reaction CFClBr2(g) → CClBr2(g) + F(g) / CCSD(T)//ωB97X-D3(BJ) (remark: not checked against measurements) / bond dissociation energy at 0 K 4.43 eV
NiSi in Pnma, MnP-type structure, axes b < a < c, in compression along [010], other stresses relaxed / RPBE (remark: not well converged with the k-mesh, so an early peak may not be real) / true compressive stress (at 18% compressive strain) 9.54 GPa / true compressive stress (at 20% compressive strain) 12.7 GPa / true compressive stress (at 22% compressive strain) 17.3 GPa / true compressive stress (at 24% compressive strain) 22.7 GPa / true compressive stress (at 26% compressive strain) 29.1 GPa / true compressive stress (at 27% compressive strain) 30.6 GPa
MoOCl3 on Si-terminated Mo3Si(110) / detailed balance with unit sticking on optB88-vdW//rev-vdW-DF2 (remark: the same calculation in rev-vdW-DF2 missed its lab check on binding energies) / log10 of the desorption rate constant in s⁻¹ (200 °C) -13.2 / log10 of the desorption rate constant in s⁻¹ (300 °C) -7.4 / log10 of the desorption rate constant in s⁻¹ (400 °C) -3.4
monoclinic polymorph of ZrO2 (space group P21/c), εxx = εyy = -3% referred to the polar phase's (101) plane, this phase's own lowest-energy orientation / PBEsol (remark: not checked against measurements; the monoclinic phase is strongly distorted) / shortest edge of the pseudocubic cell 4.899 Å / middle edge of the pseudocubic cell 5.223 Å / longest edge of the pseudocubic cell 5.469 Å
oxygen vacancy near the a-Al2O3/a-InGa3Zn2O8 interface, 1.1 Å into the amorphous InGa3Zn2O8 from interface 1, total charge 0, reaction: the O vacancy + H2 → 2 H on its cations / r2SCAN+rVV10 + transition-state theory with a kT/h prefactor (remark: one path at one site in one model; not checked against measurements) / log10 of the zero-point-corrected forward rate per second (at 125 °C) 7.2 / log10 of the zero-point-corrected forward rate per second (at 400 °C) 9.8 / log10 of the zero-point-corrected reverse rate per second (at 125 °C) -3.2 / log10 of the zero-point-corrected reverse rate per second (at 400 °C) 3.6
amorphous HfO2 surface with an OH density of 6.7 nm⁻², H2O adsorbed on a full inhibitor layer of (diethylamino)trimethylsilane (bound by SiMe3(NEt2) + H* → SiC3H9* + C4H11N; 2.5 per nm²), 1.19 nm² of surface per supercell / r2SCAN+rVV10 (remark: this method missed its lab check on layers' densities and losses; one patch of a glass that a learned potential made) / molecular adsorption energy (negative if bound) -0.81 eV
GaAs(110), with one OH on each top Ga and one H on each top As, Hf atom (in Cl3Hf; bonded to 3 Cl, and to 2 O of the surface) of the adsorbed product of the step O-H* + HfCl4 → O-HfCl3* + HCl, coverage 0.74 per nm² / HSE06 ΔSCF on r2SCAN+rVV10 geometries (remark: its lab check passed, but had no case like this; the surface is metastable, as it has a lower form; its calibration, in a metal, may not carry over; the product may have lower forms; less sure for a transition metal in a compound) / core-level Hf 4f7/2 binding energy (from the vacuum level of the adsorbate-free surface, calibrated to one measured line) 21.37 eV
atomic N adlayer on Al/Ni-terminated NiAl(110), slab area 0.94 × 10⁻¹⁴ cm² per cell / optB88-vdW//rev-vdW-DF2 (remark: not checked against measurements; the surface itself rearranges; at best metastable in rev-vdW-DF2) / mean formation energy per adsorbate (12.8 per nm², against N2(g)) -0.14 eV / mean formation energy per adsorbate (13.8 per nm², against N2(g)) -0.06 eV
gaseous HfCpF⁺, doublet, cation of: (cyclopentadienyl)fluorohafnium / ωB97X-D3(BJ) / Hirshfeld charge on the Hf atom 1.00 e / Hirshfeld charge on the cyclopentadienyl ligand 0.23 e / Hirshfeld charge on the F atom -0.22 e / Hirshfeld spin population on the Hf atom 0.87 / Hirshfeld spin population on the cyclopentadienyl ligand 0.13 / Hirshfeld spin population on the F atom 0.01
RuCl2(CO)2* dissociation into RuCl2(CO)* and CO* on I-precovered Ru(0001) (4.9 I/nm²), slab area 1.02 × 10⁻¹⁴ cm² per cell / RPBE//rev-vdW-DF2 (remark: this method puts whole depositions too far uphill) / reaction energy (each species adsorbed separately) -1.09 eV
alpha-quartz silicon(IV) oxide, substitutional Sb impurity at the Si site (SbSi), charge +1, atom: O with 1 Si at 1.67 Å and 1 Sb at 1.85 Å, 1.9 Å from the defect / HSE06 ΔSCF on r2SCAN geometries (remark: such values missed their lab check) / core-level O 1s binding-energy shift (relative to the perfect crystal) 1.55 eV
silicon dangling bond with three oxygen back bonds near the interface between SiO2 and the polar surfaces of 4H-SiC, 4.6 Å into the amorphous SiO2 from interface 1, the Si face, (0001), of 4H-SiC against SiO2, total charge 0, reaction: Si• + H2O → Si-OH + H / r2SCAN+rVV10 (remark: one path at one site in one model; a higher saddle may be missing; more than one step, with one saddle converged; not checked against measurements) / forward barrier 0.58 eV / reverse barrier 1.07 eV